Calculated properties

Within PBE, the Au(Hg) defect in CdHgTe₂ (space group #160) (1 in every 7 substituted) is found to have a lattice constant a of 4.669 Å, a lattice constant c of 22.95 Å, a mean distance from the doped site to its 4 nearest neighbours of 2.747 Å and a change in volume per atom of -1.369 %.

A two-dimensional structure of MoReS₄ (space group #12) (2 ML) was studied in PBE+D3(BJ), where its mean distance to the nearest neighbour equals 2.386 Å, its height between the outermost atoms equals 9.313 Å and its mean spacing of the layers equals 6.026 Å.

Within LDA, the (11-20) ZnSnSb₂ surface (space group #160) (thickness t = 6.7 Å) is found to have a density of states within about 0.2 eV of the Fermi level of 0.518 states/eV per atom.

Within PBE, a thin (11-20)-oriented layer of VSe (t ≈ 7 Å, outermost Se atoms replaced with P) is found to have a work function of 4.83 eV.

Within r2SCAN, the (11-20) Ag₂PdSn surface (space group #156) (thickness t = 4.6 Å) (remark: doubtful: it includes the strain energy of another functional's geometry) is found to have a surface energy of 0.78 J/m².

CaLaCu₄Ge₄ (space group #12) was studied in PET-OMAD-S (machine-learned potential), where its lowest optical phonon at the zone centre (negative if imaginary) equals 42.00 cm⁻¹.

Within PBE, the (11-20) Ga₃Al₂P₂As₃ surface (space group #160) (thickness t = 8.0 Å) is found to have an ionization potential of 5.23 eV.

Within LDA, the B(Si) defect (site 1 of 3) in GeSi₉ (space group #82) (1 in every 27 substituted) (remark: doubtful: it includes the strain energy of another functional's geometry) is found to have a substitution energy of 0.76 eV.